r2SCAN molecular dynamics run on InGaZnO4, recoiling O atom, layered, Ga/Zn-ordered structure, axes b < a < c, bonded to 2 Ga and 2 Zn, 182-atom cell at 0 K, kicked along [0.39 -1 -0.17], 62° from pointing at a bonded neighbour, on a line that passes 0.5 Å from the O atom 4.2 Å ahead, one trajectory after a recoil of 14.3 eV (remark: may be off, as a trajectory didn't conserve energy well) finished: instantaneous KE of the primary recoil (t = 2.57 fs) = 13.67 eV, instantaneous KE of the primary recoil (t = 4.29 fs) = 12.87 eV, instantaneous KE of the primary recoil (t = 6.03 fs) = 12.01 eV, instantaneous KE of the primary recoil (t = 8.74 fs) = 10.76 eV, instantaneous KE of the primary recoil (t = 12.58 fs) = 8.74 eV, instantaneous KE of the primary recoil (t = 19.1 fs) = 4.95 eV
TASK run on interstitial O atom near the interface of a HfSiO4 layer on Si(001), 0.5 Å into the Si from interface 2, the lower (001) face of Si against HfSiO4, bonded to 3 Si at charge +2, bonded to 2 Si at charge -2 (remark: one site in one model; shallow levels aren't counted) finished: q for all E_F within the Si band gap = 0.00 e
HSE06 on r2SCAN geometries run on SiC in P63mc, hexagonal, beryllium on the silicon sublattice at the Si core of a basal 90° Shockley partial, 4H polytype, Burgers vector 1/3⟨1-100⟩, line along ⟨11-20⟩, glide plane (0001), core structure: glide set, with the double-period reconstruction, one defect per 12.3 Å of line (remark: not checked against measurements) finished: ε(0/-1) − E_VBM in the bulk = 0.26 eV, ε(-1/-2) − E_VBM in the bulk = 1.12 eV
PBE0-D3(BJ)//ωB97X-D3(BJ) run on the gas-phase abstraction Al(CH3CH(CH3)O)(CH3)2 + F → Al(CH3CH(CH3)O)(CH2)(CH3) + HF (remark: the same calculation in ωB97M-V missed its lab check on activation energies; the saddle lies below the separated products) finished: enthalpy barrier at 298 K with respect to the free reactants on the doublet potential energy surface = -182.4 kJ mol⁻¹